Simulation summary

Ti4Ag3Au5 in Imm2; AM05 (remark: doubtful: it includes the strain energy of another functional's geometry); formation energy from the elements: -0.21 eV atom⁻¹
Ta2Nb3Fe in Cm; HSE06; formation energy from the elements: 0.07 eV atom⁻¹
ZrTiGe in P-62m; PBEsol; formation energy from the elements: -0.82 eV atom⁻¹
Ba3SrSnS5 in Cm; LDA; formation energy from the elements: -1.89 eV atom⁻¹